Simulation summary

With MACE-MPA-0 (machine-learned potential), we obtain for AgAl4Cu3O8 [R-3m] a Debye temperature Θ_D from the average sound velocity of 565.9 K.
Calculations on ordered Mg0.4Cd0.6S0.6Se0.4 [R3m] with GGA-PBEsol yield a Debye temperature Θ_D from the average sound velocity of 226.7 K.
Calculations on MgSe2Zr [P63/mmc] with GGA-PBEsol yield a Debye temperature Θ_D from the average sound velocity of 372.2 K.
With r²SCAN, we obtain for Ta3Ag2 [Fmmm] a Debye temperature Θ_D from the average sound velocity of 281.0 K.